formula	space group	system	functional	remark	result
ordered AlP0.5As0.5	Pca21, #29	(100) surface, 3.4 Å thick film	DFT-r2SCAN	-	surface energy 0.47 J/m2
Mo4S5Se2Te	-	neutral tellurium on the selenium site (site 2 of 2) in a sheet, supercell size: 36 atoms	DFT (LDA)	doubtful	ionization potential (IP) 5.51 eV
Sc4Y	C2/m, #12	neutral scandium vacancy, 30-atom cell, Y-rich growth conditions	DFT-HSE06	doubtful: it includes the strain energy of another functional's geometry	formation energy E_f 1.47 eV
Al3Fe2Mn	P2/m, #10	-	MS0	-	net magnetization 0.49 μ_B/atom
Cs2BrClF2	I4mm, #107	neutral cesium vacancy (site 1 of 2), supercell size: 30 atoms	DFT-PBEsol	-	net spin magnetic moment per cell 1 Bohr magnetons; largest single-site spin moment (m_max) 0.075 Bohr magnetons
Ga4InTe7	Pmn21, #31	neutral tellurium vacancy (site 3 of 4), supercell size: 24 atoms	DFT-r2SCAN	doubtful	net spin magnetic moment per cell 2 Bohr magnetons
Sn4S3SeTe4	Cm, #8	neutral tin vacancy (site 3 of 3), 48-atom supercell, elemental reference states	optB88-vdW	doubtful: it includes the strain energy of another functional's geometry	formation energy E_f 0.98 eV
Al2Ir	P-62m, #189	(10-10) surface, 12.3 Å thick film	DFT-HSE06	-	WF 4.74 eV
ThNAt	P4/nmm	sheet, 2 layers	rVV10	-	hole effective mass (harmonic mean over directions) 0.351 m₀
PdSc3O	Cmcm, #63	(110) surface, 12.7 Å thick film	optPBE-vdW	-	WF 3.45 eV
HT-PtTiGe	Pnma, #62	-	DFT-PBEsol	-	density of electronic states g(E) within roughly 0.4 eV on either side of the Fermi level 0.460 states/eV per atom; Hill shear modulus 82.52 GPa; VRH-averaged elastic modulus E 216.2 GPa; Poisson's ratio (Voigt–Reuss–Hill average) 0.310; polycrystalline P-wave velocity 5.122 km s⁻¹; shear sound speed (polycrystalline) 2.689 km s⁻¹
SO3	P21/c	Br substituting for O (site 1 of 3), 1 in 24	HISS	-	computed ε(lowest unoccupied) − ε(highest occupied) 3.028 eV; net spin magnetic moment per cell 1 Bohr magnetons; largest single-site spin moment (m_max) 0.186 Bohr magnetons
IrTa3Zr2	P63/mmc, #194	-	r²SCAN+SOC	-	mean atomic volume 19.3 Å³/atom
Cu5PtSc6	Cmmm, #65	-	DFT-PBEsol	-	Debye characteristic temperature from elastic data 342.0 K
Co2NiS4	Fd-3m, #227	neutral nickel vacancy, supercell size: 28 atoms	PBEsol+DMFT	-	largest long-lived d-shell local moment in the paramagnetic state 0.138 Bohr magnetons; largest equal-time local magnetic moment of any d shell 1.351 Bohr magnetons
Pd5Se	C2/m, #12	(010) surface, 10.8 Å thick film	DFT-r2SCAN	-	mean NN distance 2.530 Å; distance between the top and bottom atomic planes of the slab 8.844 Å; min. internuclear distance 2.450 Å